DFT results

## La3IrO6 (0001) (space group R-3)
r2SCAN meta-GGA results
surface energy per unit area: 1.0 J m-2

## CdIn2GeN4 (space group Pmn21)
r2SCAN meta-GGA results
shear modulus G: 64 GPa
E: 169 GPa

## Cu2ThSe3 (space group Cmcm)
r2SCAN meta-GGA results
formation energy per atom: -1.1 eV/atom

## LiHoTe2 (space group R-3m)
r2SCAN meta-GGA results
D_calc: 6.20 g/cc
signed distance to the hull of all other phases (positive above): -29 meV per atom